First-principles data

Calculations on LaScS2 (space group P4/mmm) with PBEsol yield a formation enthalpy of -2.0 eV/atom.
Calculations on ScNi2P2 (space group P-3m1) with PBEsol yield a formation enthalpy of -1.0 eV/atom.
With HSE06, we obtain for Ag2CdZrTe4 (space group I-42m) a formation enthalpy of -0.5 eV/atom.
With r2SCAN, we obtain for In3AlN4 (space group Pm) a formation enthalpy of -0.4 eV/atom.
With PBEsol+SOC, we obtain for SrRh3Zn2 (space group P6/mmm) (remark: doubtful: it includes the strain energy of another functional's geometry) a formation enthalpy of -0.3 eV/atom.
With HSE06, we obtain for TiTaAuC (space group R3m) (remark: doubtful: it includes the strain energy of another functional's geometry) a formation enthalpy of -0.6 eV/atom.
Calculations on Hg2Zn3Se4Te (space group R3m) with PBEsol yield a formation enthalpy of -0.4 eV/atom.
With r2SCAN, we obtain for Ca2La2Ir3RuSn4 (space group Fmm2) a formation enthalpy of -0.6 eV/atom.
With HSE06, we obtain for MnIrTe (space group F-43m) a formation enthalpy of -0.4 eV/atom.
With WC, we obtain for BaPdAgIn (space group R3m) a formation enthalpy of -0.5 eV/atom.
Calculations on Nb4AsP3 (space group C2) with optB88-vdW (remark: doubtful: it includes the strain energy of another functional's geometry) yield a formation enthalpy of -0.9 eV/atom.
With r2SCAN+D3(BJ), we obtain for AsPTe3 (space group P2/m) a formation enthalpy of 0.1 eV/atom.
With r2SCAN, we obtain for MgHg6Se5Te2 (space group R3m) a formation enthalpy of -0.4 eV/atom.
Calculations on AgAuCuVTe4 (space group P222) with PBEsol yield a formation enthalpy of -0.1 eV/atom.
With rSCAN, we obtain for MgK2ZnF6 (space group Fm-3m) a formation enthalpy of -3.2 eV/atom.
With MACE-MPA-0 (machine-learned potential), we obtain for Hf2VS2Se4 (space group P3m1) (remark: doubtful: it includes the strain energy of another functional's geometry) a formation enthalpy of -1.1 eV/atom.